DFT results

low-density amorphous InGaZnO4 (4.75 g/cm³), O atom (bonded to 4 Zn; 3.15 Å from the defect) at interstitial H (charge +1; as a hydroxyl; nearest metals Ga at 2.2 Å, Zn at 2.3 Å, Zn at 2.4 Å, In at 3.1 Å and Ga at 3.1 Å)
functional: LAK on r2SCAN geometries
remark: such values missed their lab check; a learned potential made the glass; includes a lasting rearrangement of the glass
quadrupole coupling C_Q of ¹⁷O: 2.10 MHz